* InGaN2 [P3m1, trigonal], uniaxial strain ε = -4.5% along [1-100]: GFN1-xTB (tight binding) volume 15 Å³/atom
* LaYAl2O6 [I-42m, tetragonal], uniaxial strain ε = +0.8% along [100]: SevenNet-0 (machine-learned potential) volume 11 Å³/atom
* CdHgZnSe3 [P3m1, trigonal]: DFT-PBE volume 28 Å³/atom
* LaCuZr2O6 [P4/mmm]: CHGNet 0.3.0 (machine-learned potential) volume 14 Å³/atom